{"compound": "Ga3Al2P2Sb3", "space_group": "R3m", "system": "lattice fixed to that of Ga3Al2As2Sb3", "method": "DFT-HSE06", "theoretical E_gap [eV]": 0.66}